According to ωB97M-V/SMD//B3LYP-D4 with no outer waters, the aqueous conversion of [WO(OH)5]²⁻ (octahedral, doublet) to [WO2(OH)3]²⁻ (trigonal bipyramidal, doublet) (balanced by liquid water) (remark: not checked against measurements) has a ΔG⦵ at 25 °C of 17.9 kJ/mol.
At the r²SCAN-D4/SMD//B3LYP-D4 with no outer waters level, the aqueous conversion of [Hf(C2H4NO2)2(OH)2(H2O)] (pentagonal bipyramidal, singlet, ligand bound by 2 amine N and 2 carboxyl O) to [Hf(C2H4NO2)(C2H5NO2)(OH)3(H2O)] (capped octahedral, singlet, ligand bound by 1 amine N and 2 carboxyl O, protonated at amine N) (balanced by liquid water; ligand, in any protonation state: glycinate) (remark: not checked against measurements) shows a ΔG⦵ at 25 °C of 11.4 kJ/mol.
At the ωB97M-V/SMD//B3LYP-D4 with no outer waters level, the [GeCl4(OH)(H2O)]⁻(aq) → [GeCl4(OH)]⁻(aq) step (octahedral → TBP, both in the singlet state) (equation balanced using liquid H2O) (remark: not checked against measurements) shows a ΔG⦵ at 25 °C of -21.9 kJ/mol.
According to r²SCAN-D4/SMD//B3LYP-D4 with no outer waters, the aqueous conversion of [Sr(C2O4)(H2O)6] (square antiprismatic, singlet, ligand bound by 2 carboxyl O) to [Sr(C2O4)(H2O)7] (square antiprismatic, singlet, ligand bound by 1 carboxyl O) (balanced by liquid water; ligand, in any protonation state: oxalate) (remark: not checked against measurements) has a ΔG⦵ at 25 °C of 9.1 kJ/mol.
At the ωB97M-V/SMD//B3LYP-D4 with 12 explicit outer waters and a learned potential's vibrations level, the aqueous conversion of [Bi(C2H8N2)(H2O)5]³⁺ (capped trigonal prismatic, singlet, ligand bound by 2 amine N) to [Bi(C2H8N2)(H2O)6]³⁺ (dodecahedral, singlet, ligand bound by 2 amine N) (balanced by liquid water; ligand, in any protonation state: ethylenediamine) (remark: not checked against measurements; unsure by about 10 kJ/mol) shows a ΔG⦵ at 25 °C of 1.0 kJ/mol.
According to LC-ωPBE-D3(BJ)/SMD//B3LYP-D4 with no outer waters, the aqueous conversion of [Sc(C4H4O6)(H2O)4]⁺ (pentagonal bipyramidal, singlet, ligand bound by 1 alcohol OH and 2 carboxyl O, protonated at alcohol O and coordinated alcohol O) to [Sc(C4H4O6)(H2O)3]⁺ (octahedral, singlet, ligand bound by 1 alcohol OH and 2 carboxyl O, protonated at alcohol O and coordinated alcohol O) (balanced by liquid water; ligand, in any protonation state: L-tartrate) (remark: not checked against measurements) has a ΔG⦵ at 25 °C of 6.4 kJ/mol.
According to ωB97M-V/SMD//B3LYP-D4 with 12 explicit outer waters and a learned potential's vibrations, the aqueous conversion of [In(C10H8N2)(H2O)4]³⁺ (octahedral, singlet, ligand bound by 2 ring N) to [In(C10H8N2)(H2O)5]³⁺ (capped trigonal prismatic, singlet, ligand bound by 2 ring N) (balanced by liquid water; ligand, in any protonation state: 2,2′-bipyridine) (remark: not checked against measurements; unsure by about 10 kJ/mol) has a ΔG⦵ at 25 °C of 29.0 kJ/mol.
At the PBE0-D3(BJ)/SMD//B3LYP-D4 with no outer waters level, the aqueous conversion of [Co(OH)(H2O)5]²⁺ (octahedral, singlet) to [Co(OH)(H2O)5]²⁺ (octahedral, quintet) (remark: not checked against measurements) shows a ΔG⦵ at 25 °C of -31.1 kJ/mol.
According to r²SCAN-D4/SMD//B3LYP-D4 with no outer waters, the aqueous conversion of [NbO(NH2OH)(OH)3(H2O)] (distorted octahedral, singlet, ligand bound by 1 O on N, protonated at amine N) to [NbO(NH2O)(OH)2(H2O)2] (pentagonal bipyramidal, singlet, ligand bound by 1 O on N and 1 amine N) (balanced by liquid water; ligand, in any protonation state: hydroxylamine) (remark: not checked against measurements) has a ΔG⦵ at 25 °C of -3.8 kJ/mol.
At the ωB97M-V/SMD//B3LYP-D4 with no outer waters level, the aqueous conversion of [WO(C3H4O3)(OH)2(H2O)] (distorted octahedral, singlet, ligand bound by 1 alcohol O and 1 carboxyl O) to [WO(C3H4O3)(OH)2] (square pyramidal, singlet, ligand bound by 1 alcohol O and 1 carboxyl O) (balanced by liquid water; ligand, in any protonation state: L-lactate) (remark: not checked against measurements) shows a ΔG⦵ at 25 °C of 13.9 kJ/mol.
According to r²SCAN-D4/SMD//B3LYP-D4 with no outer waters, the aqueous conversion of [Co(C2H4O7P2)(H2O)3]⁻ (octahedral, quintet, ligand bound by 1 alcohol O and 2 phosphoryl O, protonated at phosphoryl O) to [Co(C2H5O7P2)(OH)(H2O)3]⁻ (octahedral, singlet, ligand bound by 2 phosphoryl O, protonated at alcohol O and phosphoryl O) (balanced by liquid water; ligand, in any protonation state: 1-hydroxyethane-1,1-diphosphonate) (remark: not checked against measurements; a ligand is largely a radical, so the oxidation state is only formal) has a ΔG⦵ at 25 °C of -3.1 kJ/mol.
According to LC-ωPBE-D3(BJ)/SMD//B3LYP-D4 with no outer waters, the aqueous conversion of [Ag(C2H3O2)(H2O)2] (distorted T-shaped, singlet, ligand bound by 1 carboxyl O) to [Ag(C2H3O2)(H2O)] (linear, singlet, ligand bound by 1 carboxyl O) (balanced by liquid water; ligand, in any protonation state: acetate) (remark: not checked against measurements) has a ΔG⦵ at 25 °C of -10.4 kJ/mol.
At the LC-ωPBE-D3(BJ)/SMD//B3LYP-D4 with no outer waters level, the aqueous conversion of [Zn(SO3)(H2O)5] (octahedral, singlet, ligand bound by 1 O) to [Zn(SO3)(H2O)4] (octahedral, singlet, ligand bound by 2 O) (balanced by liquid water; ligand, in any protonation state: sulfite) (remark: not checked against measurements) shows a ΔG⦵ at 25 °C of -2.4 kJ/mol.
According to LC-ωPBE-D3(BJ)/SMD//B3LYP-D4 with no outer waters, the aqueous conversion of [Zn(C6H5O3)(H2O)4]⁺ (octahedral, singlet, ligand bound by 1 carbonyl O and 1 phenolic O) to [Zn(C6H5O3)(H2O)2]⁺ (tetrahedral, singlet, ligand bound by 1 carbonyl O and 1 phenolic O) (balanced by liquid water; ligand, in any protonation state: maltolate) (remark: not checked against measurements) has a ΔG⦵ at 25 °C of 8.3 kJ/mol.
At the ωB97M-V/SMD//B3LYP-D4 with no outer waters level, the aqueous conversion of [VO2(C3H2O4)(H2O)]⁻ (distorted trigonal bipyramidal, singlet, ligand bound by 2 carboxyl O) to [VO2(C3H3O4)(OH)]⁻ (tetrahedral, singlet, ligand bound by 1 carboxyl O, protonated at carboxyl O) (balanced by liquid water; ligand, in any protonation state: malonate) (remark: not checked against measurements) shows a ΔG⦵ at 25 °C of -0.2 kJ/mol.
At the r²SCAN-D4/SMD//B3LYP-D4 with no outer waters level, the aqueous conversion of [Mn(NH3)2(H2O)4]²⁺ (octahedral, sextet) to [Mn(NH3)2(H2O)3]²⁺ (trigonal bipyramidal, sextet) (equation balanced using liquid H2O) (remark: not checked against measurements) shows a ΔG⦵ at 25 °C of 15.1 kJ/mol.